Q: What does r²SCAN give for the H-decorated V_O near the interface between the (001) face of monoclinic HfO₂ and amorphous SiO₂ (defect depth 0.8 Å from interface 2, host m-HfO₂) (remark: one site in one model; a metastable level in HSE06; the passivant doesn't stay bonded at the defect; includes a wider rearrangement of the stack; its depth differs with its charge; the same calculation in HSE06 missed its lab check)?
A: The transition level above valence band of monoclinic HfO2 (+3/+2) is 3.07 eV.